DFT results

Task: estimate the PBEsol result for the (110) surface of TiTaSi4 (space group F222) (8.3 Å film).
Answer: average DOS within approximately ±0.2 eV of the Fermi level 0.546 states/eV per atom